Simulation summary

| Formula | Symmetry | Method | DOS near EF (about ±0.2 eV) [states/eV per atom] | Mean magnitude of the group velocity on the Fermi surface [10⁵ m/s] |
|---|---|---|---|---|
| intermetallic Sr2PtAl | No. 38 | DFT-HSE06 | 0.509 | 5.188 |